Simulation summary

## Mo Σ13(510) GB with two O interstitials (sites 1 and 2)
LDA (VASP, on a learned potential's structure) results
energy of segregation per defect: -2.35 eV

## 2-fold supercell of the Mo Σ13(134) CSL boundary with a compressed-site monovacancy
HSE06 (our DFT code, on a learned potential's structure, coarse mesh) results
energy of segregation per defect: -0.177 eV
specific grain-boundary energy: 3.216 J/m²

## Cu Σ7(123) GB + V_Cu (loose site) + V_Cu (tight site)
LDA (CP2K, on a learned potential's structure) results
RA: 0.156 fΩ m²

## B-for-Si substitution in layer 2 of a-Ti0.50Si0.50/Si interface sample 26 (site 2, NN: 1 Ti + 4 Si)
DFT-r2SCAN results
volume change on adding the dopant: -13.3 Å^3
residual energy after dopant removal: 0.0016 eV
unrecovered volume change after removing the dopant (magnitude): 0.25 Å^3